First-principles data

Experiment gives NbC (Fm-3m) a formation enthalpy of -140.7 kJ/mol, or -0.7291 eV/atom (298 K). According to PET-OMAD-S (machine-learned potential), NbC (P-6m2) has a formation energy of -0.3 eV per atom.